First-principles data

LC-ωPBE-D3(BJ)/SMD//B3LYP-D4 gives the Si–N bond-breaking reaction between HCl and SiF3-N(SiH3)2 (silicon nitride in the cluster approximation) under aqueous conditions (3 further explicit waters, etchant at 1 mol/L, its parts already together, associative path) (remark: this method missed its lab check; the change with temperature is unreliable; ωB97M-V's Si-N barriers are far below those from measured etch rates) a log10 of the Eyring rate constant per bond (s⁻¹) at 80 °C and 1 M preassociated etchant of 4.1.
ωB97M-V/C-PCM//B3LYP-D4 gives the Zn-O bond-breaking step in the etching of In, Ga, Zn or Sn oxide (e.g. IGZO or ITO, modeled by the Zn(OH)(H2O)2-OZn(OH)(H2O)2 cluster) by aqueous OH⁻ (3 further explicit waters, etchant at 1 mol/L, hydrolysis) (remark: this method missed its lab check; the change with temperature is unreliable; the metal has fewer neighbors than in many solids, so may react far more easily than its film; the metal may hold too few waters; ωB97M-V's barriers on metals are below measured ones; forms with a further bridge, which can be much lower, were left out) a log10 of the pseudo-first-order Eyring rate constant per bond in s⁻¹ at 80 °C and 1 mol/L etchant of 6.7.
PBE0-D3(BJ)/SMD//B3LYP-D4 gives the aqueous cleavage of the Sn-O bond of Sn(OH)3-OSn(OH)2CH3 (a cluster model of a tin-oxo resist) by acid hydrolysis with H3O⁺ (3 further explicit waters, etchant at 1 mol/L, hydrolysis) (remark: this method missed its lab check; the change with temperature is unreliable; the metal has fewer neighbors than in many solids, so may react far more easily than its film; the metal may hold too few waters; ωB97M-V's barriers on metals are below measured ones; forms with a further bridge, which can be much lower, were left out) a log10 of the pseudo-first-order Eyring rate constant per bond in s⁻¹ at 80 °C and 1 mol/L etchant of 5.4 and a log10 of the pseudo-first-order Eyring rate constant per bond in s⁻¹ at 160 °C and 1 mol/L etchant of 6.8.
PBE0-D3(BJ)/SMD//B3LYP-D4 predicts that the wet-etch step in which aqueous F⁻ breaks the Si-Cl bond of Si(SiH3)3-Cl (a model cluster for silicon previously etched with a halogen) (6 further explicit waters, etchant at 1 mol/L, associative path) (remark: this method missed its lab check; the change with temperature is unreliable; rough, as its top isn't a saddle) has a log10 of the pseudo-first-order Eyring rate constant per bond in s⁻¹ at 80 °C and 1 mol/L etchant of 5.4.
PBE0-D3(BJ)/SMD//B3LYP-D4 predicts that the aqueous cleavage of the Ge-O bond of Ge(OGeH3)(OH)2-OGeH3 (a cluster model of GeO2) by H2O2 (keeping its O-O bond) (3 further explicit waters, etchant at 1 mol/L, associative path) (remark: this method missed its lab check; the change with temperature is unreliable; a lower path may exist) has a log10 of the pseudo-first-order Eyring rate constant per bond in s⁻¹ at 80 °C and 1 mol/L etchant of 0.1.
r2SCAN-D4/SMD//B3LYP-D4 predicts that the aqueous-phase reaction of HF with GeH(GeH3)2–OH (germanium cluster model) that breaks the Ge–O bond (3 further explicit waters, etchant at 1 mol/L, associative path) (remark: this method missed its lab check; the change with temperature is unreliable) has a log10 of the pseudo-first-order Eyring rate constant per bond in s⁻¹ at 80 °C and 1 mol/L etchant of 3.2.
r2SCAN-D4/SMD//B3LYP-D4 gives the wet-etch reaction in which aqueous H2F3⁻ breaks the Si-Si bond of silicon modeled as a SiH2(SiH3)-SiH3 cluster (3 further explicit waters, etchant at 1 mol/L, associative path) (remark: this method missed its lab check; the change with temperature is unreliable) a log10 of the pseudo-first-order Eyring rate constant per bond in s⁻¹ at 80 °C and 1 mol/L etchant of -2.9.
r2SCAN-D4/SMD//B3LYP-D4 gives the cleavage of the Ge–O bond by HCl in water for the Ge(OH)3-OGe(OH)3 cluster model of GeO2 (3 further explicit waters, etchant at 1 mol/L, its parts already together, associative path) (remark: this method missed its lab check; the change with temperature is unreliable) a log10 of the Eyring rate constant per bond (s⁻¹) at 80 °C and 1 M preassociated etchant of 7.6.
r2SCAN-D4/SMD//B3LYP-D4 predicts that the oxidation by aqueous H2SO5 of the Si–Si bond in silicon modeled as a Si(SiH3)(OH)2–SiH3 cluster (3 further explicit waters, etchant at 1 mol/L, its parts already together, one-step oxidation) (remark: this method missed its lab check; the change with temperature is unreliable; B3LYP-D4 and ωB97M-V disagree, so the saddle may be misplaced) has a log10 of the Eyring rate constant per bond (s⁻¹) at 80 °C and 1 M preassociated etchant of 2.1 and a log10 of the Eyring rate constant per bond (s⁻¹) at 130 °C and 1 M preassociated etchant of 2.3.
PBE0-D3(BJ)/SMD//B3LYP-D4 predicts that the wet-etch reaction in which aqueous OH⁻ breaks the Si-Si bond of silicon modeled as a Si(OH)3-SiH2OH cluster (3 further explicit waters, etchant at 1 mol/L, associative path) (remark: this method missed its lab check; the change with temperature is unreliable) has a log10 of the pseudo-first-order Eyring rate constant per bond in s⁻¹ at 80 °C and 1 mol/L etchant of 4.9.
PBE0-D3(BJ)/SMD//B3LYP-D4 gives the aqueous cleavage of the Al-O bond of AlF2(H2O)-OAl(OH)2(H2O) (a cluster model of Al2O3) by H2O2 (keeping its O-O bond) (3 further explicit waters, etchant at 1 mol/L, a path on which the metal first binds the new group) (remark: this method missed its lab check; the change with temperature is unreliable; the metal has fewer neighbors than in many solids, so may react far more easily than its film; the metal may hold too few waters; ωB97M-V's barriers on metals are below measured ones; forms with a further bridge, which can be much lower, were left out) a log10 of the pseudo-first-order Eyring rate constant per bond in s⁻¹ at 80 °C and 1 mol/L etchant of 5.7.
PBE0-D3(BJ)/SMD//B3LYP-D4 predicts that the cleavage of the Ga–N bond by HCl in water for the Ga(OH)2(H2O)-NHGa(OH)2(H2O) cluster model of GaN (3 further explicit waters, etchant at 1 mol/L, its parts already together, a path on which the metal first binds the new group) (remark: this method missed its lab check; the change with temperature is unreliable; the metal has fewer neighbors than in many solids, so may react far more easily than its film; the metal may hold too few waters; ωB97M-V's barriers on metals are below measured ones; forms with a further bridge, which can be much lower, were left out) has a log10 of the Eyring rate constant per bond (s⁻¹) at 80 °C and 1 M preassociated etchant of 3.8.